DFT results

[r²SCAN+rVV10] trigonal Ta2WTe2Se4 (space group P3m1): computed energy gap including spin-orbit interaction = 0.00 eV
[r²SCAN+rVV10] tetragonal La14CSb8O7 (space group P4bm): computed energy gap including spin-orbit interaction = 0.00 eV
[HSE] monoclinic Sn3AsTeS (space group P21/m): computed energy gap including spin-orbit interaction = 0.00 eV
[r²SCAN] La2PdPt4Si3 (space group P-4m2): computed energy gap including spin-orbit interaction = 0.00 eV
[r²SCAN] tetragonal SrRhPdSb2 (space group P4/nmm): computed energy gap including spin-orbit interaction = 0.00 eV
[r²SCAN] tetragonal FeRuIr2 (space group P4/mmm): computed energy gap including spin-orbit interaction = 0.00 eV
[r²SCAN] hexagonal MnPt5 (space group P-62m): computed energy gap including spin-orbit interaction = 0.00 eV
[r²SCAN] tetragonal Ni2Pt9Au (space group P4/mmm): computed energy gap including spin-orbit interaction = 0.00 eV
[r²SCAN+rVV10] rhombohedral Hg2Tl2Te (space group R-3m): computed energy gap including spin-orbit interaction = 0.00 eV
[r²SCAN] hexagonal HfZrSi (space group P-62m): computed energy gap including spin-orbit interaction = 0.00 eV
[r²SCAN] rhombohedral Ca2PbOsO6 (space group R3): computed energy gap including spin-orbit interaction = 0.00 eV
[r²SCAN] triclinic Ag2Au3 (space group P-1): computed energy gap including spin-orbit interaction = 0.00 eV
[r²SCAN] TaRh2Ir (space group P4/mmm): computed energy gap including spin-orbit interaction = 0.00 eV
[r²SCAN] Cr2CoIr (space group Pmm2): computed energy gap including spin-orbit interaction = 0.00 eV
[HSE] AcSbS (space group P4/nmm): computed energy gap including spin-orbit interaction = 0.00 eV
[r²SCAN] tetragonal SrRhIrGa2 (space group P4/nmm): computed energy gap including spin-orbit interaction = 0.00 eV